An O atom (neighbours Ga at 1.86 Å (which has 4 O), Ga at 1.88 Å (4 O), Ga at 2.01 Å (4 O); 2.49 Å from the defect) at an O vacancy (charge +1; the missing O was bonded to 3 Ga; nearest metals Ga at 1.8 Å, Ga at 1.9 Å, Ga at 2.7 Å, Ga at 3.4 Å and Zn at 3.4 Å) in amorphous Ga-Zn mixed oxide with a molar Ga-to-Zn ratio of 2:1 was studied in r²SCAN (remark: not checked against measurements; a learned potential made the glass; this form is never the stable one in HSE06), where its contact hyperfine parameter for O-17 equals -66.9 MHz, its principal ¹⁷O hyperfine coupling constant of smallest magnitude equals -60.6 MHz, its principal ¹⁷O HFCC (middle in magnitude) equals -60.7 MHz and its ¹⁷O hyperfine tensor eigenvalue of greatest magnitude equals -79.3 MHz.

A Ga atom (bonded to 5 O at 1.86 to 2.02 Å) in amorphous Ga-Zn oxide (Ga:Zn = 5:1) (defect-free, quenched sample 1) was studied in r²SCAN (remark: such values missed their lab check; a learned potential made the glass), where its ⁷¹Ga C_Q equals 15.1 MHz and its electric field gradient asymmetry parameter equals 0.62.

gaseous SeBr4 (name: selenium tetrabromide) was studied in PBE0-D3(BJ)//ωB97X-D3(BJ) (remark: not checked against measurements), where its vertical ionization energy equals 9.40 eV, its adiabatic ionization energy (AIE) including structural rearrangement of the cation equals 8.56 eV, its vertical electron affinity equals 2.52 eV, its EA_ad equals 3.80 eV and its vertical photodetachment energy of the anion equals 4.52 eV.

Within r²SCAN, a C dopant on an O site in alpha-Al₂O₃ (charge -2, atom: Al with 3 O at 1.79 to 1.85 Å and 1 C at 1.98 Å, part of the defect) is found to have a net Bader charge on Al in the ground state of 2.44 e and a Bader charge difference Δq of Al (defective minus pristine crystal) of -0.07 e.

Within LDA, (Al, Ta) co-doped rutile TiO₂ with 1 Al and 1 Ta on Ti sites in 8 formula units (lowest-energy arrangement considered, (101) film with in-plane lattice parameters fixed to those of SnO₂, SG P1, axes as in ideal rutile) (remark: the same calculation in PBEsol on the r2SCAN+rVV10 structure missed its lab check; for one orientation of the dopants) is found to have a high-frequency dielectric constant along a of 5.91, an ε^∞_bb of 5.87 and a high-frequency dielectric constant along c of 7.32.

A Hf dopant on an Al site in RuAl (space group Pm3̄m) was studied in r²SCAN, where its ΔV_rel, 216-site supercell equals 8.0 Å³, its d_min(defect–Ru) equals 2.66 Å and its net atomic charge of the Hf defect atom from Bader analysis equals 1.61 e.

layered hexagonal (held flat) AlN with Ca on 8.33% of the cation sites and Si on 8.33% of the cation sites (clamped to the wurtzite phase's (0001) plane at -3% biaxial strain, one quasi-random Al40Ca4Si4N48 cell) was studied in r2SCAN+rVV10 (remark: not checked against measurements), where its energy difference from the wurtzite film, E − E_film(wurtzite) equals 642.9 meV per formula unit.

Within r2SCAN+rVV10, a 4-atom Pd cluster on CH₃-terminated Si(111), with one CH₃ per top-layer Si atom (lowest-energy geometry found, no chemical reaction with the support) (remark: this method missed its lab check; may include a change of the surface itself; an atom lies within the surface; includes the cost of raising sunken adatoms to the surface; a much lower form may have been missed; rests on an intact structure that is metastable against reacting with the surface) is found to have a binding energy per atom relative to isolated adatoms (positive = bound) of -1.34 eV and a dissociation energy for loss of one atom as an isolated adatom of -0.69 eV.

Within LDA, zinc blende Al0.67Sc0.33N with Be on 18.8% of the cation sites and compensating vacancies on 6.25% of the N sites (stress-free, one quasi-random Al23Sc16Be9N45 cell) (remark: not checked against measurements) is found to have a ΔE vs. wurtzite (B4) of 108.7 meV per formula unit.

A surface Ir atom (bonded to H and 9 Ir; 1.2 Å below the adsorbate-free surface's top heavy atom; one of 2 alike) beside intact adsorbed ZrCp(NMe2)3 on O-covered Ir(111) (0.25 ML, fcc sites, 2×2) (at a coverage of 0.98/nm²) was studied in r2SCAN ΔSCF on r2SCAN+rVV10 geometries (remark: its lab check passed, but had no case like this), where its Fermi-referenced Ir 4f7/2 XPS binding energy calibrated to a single measured peak equals 60.38 eV, its iridium 4f7/2 core-electron binding energy shift (ΔCEBE) from the same level in the substrate equals -0.43 eV, its initial-state Ir 4f7/2 chemical shift referenced to the substrate signal equals -0.53 eV and its final-state component of the Ir 4f7/2 CLS (referenced to the substrate line) equals 0.10 eV.

Ca-doped polar orthorhombic ZrO₂ (Pca2₁) with Ca on 3.12% of cation sites and charge-compensating vacancies on 1.56% of O sites (coherently strained (111) film, -1% biaxial, disorder represented by one Zr₃₁CaO₆₃ quasirandom cell, single ferroelectric domain, 1-axis long, 3-axis parallel to the fluorite-referenced polarization) was studied in LDA (remark: not checked against measurements), where its piezoelectric modulus d33,f of a laterally clamped film along the surface normal equals -2.75 pm/V.

W(C₂H₅)F₄(a) → WF₄(a) + C₂H₅(a) on the tungsten (110) surface was studied in harmonic transition-state theory on optB88-vdW//rev-vdW-DF2 (remark: the same calculation in rev-vdW-DF2 missed its lab check on barriers), where its lg(k_fwd/s⁻¹) at 200 °C equals 9.5, its lg(k_fwd/s⁻¹) at 300 °C equals 10.0, its lg(k_fwd/s⁻¹) at 400 °C equals 10.4 and its log10 of the reverse rate constant in s⁻¹ at 300 °C, per site at unit coverages equals 4.2.

Within RPBE//rev-vdW-DF2, atomic H adsorbed on Rh(111) precovered with 5.7 CO per nm² (1.57 nm² cell) (remark: the same calculation in rev-vdW-DF2 missed its lab check on clean surfaces; the clean surface's cell may differ in width) is found to have a change in adsorption energy relative to the clean surface (positive = weaker binding) of -0.06 eV.

a free-standing (11-20) film of 7 cation layers cut from α (corundum, R-3c) Ga2O3 (indexed on a 5.0 × 5.0 × 13.4 Å cell, bare) was studied in r2SCAN+rVV10 (remark: not checked against measurements; the k-mesh can miss a band edge), where its average ionization potential of the two surfaces equals 7.43 eV, its χ (mean of both faces) equals 4.97 eV and its theoretical bandgap energy (counting any surface states) equals 2.46 eV.

Within PBE0-D3(BJ)/SMD//B3LYP-D4, the aqueous cleavage of the Al-O bond of Al(OH)2(H2O)-OAl(OH)2(H2O) (a cluster model of Al2O3) by H2PO4⁻ (3 further explicit waters, etchant at 1 mol/L, a path on which the metal first binds the new group) (remark: this method missed its lab check; the metal has fewer neighbors than in many solids, so may react far more easily than its film; the metal may hold too few waters; ωB97M-V's barriers on metals are below measured ones; forms with a further bridge, which can be much lower, were left out) is found to have a Gibbs free energy barrier at 25 °C (largest rise from the reactants or any preceding minimum) of 41.9 kJ/mol and a log10 of the Eyring rate constant per bond (s⁻¹) at 25 °C and 1 M etchant of 5.5.

Within HISS + transition-state theory with a kT/h prefactor, an N dangling bond (backed by two Si) near the interface of nitrided SiO2 on Si0.75Ge0.25(110) strained to Si (0.3 Å into the amorphous SiO2 from interface 2, total charge 0, reaction: N-H → bare N + H in a nearby bond) (remark: one path at one site in one model; the bonds that change differ from those named; not checked against measurements) is found to have a decadic logarithm of the forward rate constant in 1/s, corrected for zero-point energy, at 125 °C of -28.3 and a decadic logarithm of the forward rate constant in 1/s, corrected for zero-point energy, at 400 °C of -11.3.